Simulation summary

FeOsCl8 [Immm] | HSE06 | theoretical electronic band gap: 1.58 eV
CdV2O6 [Cm] | HSE06 | theoretical electronic band gap: 3.93 eV
MnFe2Se4 [I222] | r2SCAN | theoretical electronic band gap: 0.82 eV
VMnCo2As2 [I-42d] | r2SCAN | theoretical electronic band gap: 0.00 eV
TiWCo2Si2 [I-42d] | r2SCAN | theoretical electronic band gap: 0.95 eV
Cs2KScBr6 [I4/m] | GW (G0W0 from r2SCAN) | theoretical electronic band gap: 6.48 eV
U3Ir4Ge4 [Cm] | r2SCAN | theoretical electronic band gap: 0.00 eV
InGa2AlSb4 [I-4] | r2SCAN | theoretical electronic band gap: 0.68 eV
Sr9Ni [R3m] | r2SCAN | theoretical electronic band gap: 0.00 eV
Mo3Ni3SiP2 [P-62m] | r2SCAN | theoretical electronic band gap: 0.00 eV
CsCuCd2Se3 [P42/mmc] | HSE06 | theoretical electronic band gap: 0.79 eV
WOs3 [P63/mmc], spin-restricted | PBE | theoretical electronic band gap: 0.00 eV
Ge4P3H7 [R3] | HSE06 | theoretical electronic band gap: 3.82 eV
LiBaAlF6 [F-43m] | r2SCAN0 | theoretical electronic band gap: 11.58 eV
K3NbSe4 [Cmc21] | PBE | theoretical electronic band gap: 1.80 eV
Li3TlI4 [Pmn21] | PBE | theoretical electronic band gap: 3.26 eV
Li5BiO5 [C2/m] | r2SCANh | theoretical electronic band gap: 3.02 eV
KSrBiF6 [P3] | DD-RSH-CAM with spin-orbit coupling | theoretical electronic band gap: 8.52 eV
Rb3BAs2 [C2/c] | HSEsol | theoretical electronic band gap: 2.03 eV
elpasolite Cs2NaYF6 [Fm-3m] | HSE06 | theoretical electronic band gap: 9.12 eV
Si2O3(SO4) [Cm] | r2SCAN0 | theoretical electronic band gap: 8.96 eV
NaLiPdO2 [Imm2] | r2SCAN+rVV10 | theoretical electronic band gap: 1.60 eV
Tl2S [P31m] | HSE06 | theoretical electronic band gap: 1.38 eV [experiment: Tl2S (R-3): band gap 1.0 eV (approximate)]
Ba2RuCl6 [Fm-3m] | HSE06 | theoretical electronic band gap: 3.12 eV